| crystal | symmetry | theory | electrons' least distance to the next band, among the states near their edge [eV] | electron mass in the lightest direction [mₑ] | electron mass in the heaviest direction [mₑ] | distance from the electrons' edge to the other spin's [eV] | electrons' distance to the next band at their edge [eV] | holes' least distance to the next band, among the states near their edge [eV] |
|---|---|---|---|---|---|---|---|---|
| BaLaAuS3 | Cmcm | r²SCAN+rVV10 | 0.12 | 0.68 | 1.63 | 0.00 | 0.19 | 0.07 |
| Zn3TeS2 | Cc | r²SCAN+rVV10 | 0.78 | 0.17 | 0.18 | 0.00 | 0.87 | 0.08 |
| α-Li3BN2 | - | r²SCAN+rVV10 | 0.00 | 0.58 | 0.87 | 0.00 | 0.34 | 0.00 |
| MgCd2Se2S | Cmc21 | r²SCAN+rVV10 | 1.22 | 0.18 | 0.19 | 0.00 | 1.31 | 0.00 |
| CaCrO3 | Pnma | r²SCAN+U+rVV10 | 0.00 | 7.71 | 15.27 | 0.00 | 0.18 | 0.00 |
| CsLaZnS3 | Cmcm | r²SCAN+rVV10 | 0.09 | 0.36 | 6.21 | 0.00 | 0.47 | 0.00 |
| Cs2MgFe(CN)6 | Fm-3m | r²SCAN+rVV10 | 0.00 | 2.06 | 2.06 | 0.00 | 0.00 | 0.00 |
| CdAlSbS | Cc | r²SCAN+rVV10 | 0.57 | 0.13 | 0.15 | 0.00 | 0.64 | 0.49 |